reaction 2 MoOCl3(g) + 4 HI(g) → Mo(s) + MoO2Cl2(g) + 2 I2(g) + 4 HCl(g); ωB97M-V with measured sublimation enthalpies (remark: this method missed its lab check); reaction enthalpy at 298 K -0.23 eV
the reaction Ru(C6H6)(tmm)(g) + 2 CH3OH(g) → Ru(s) + 5 C2H4(g) + 2 CO(g), tmm: trimethylenemethane; CCSD(T) with measured sublimation enthalpies; reaction enthalpy at 298 K 1.60 eV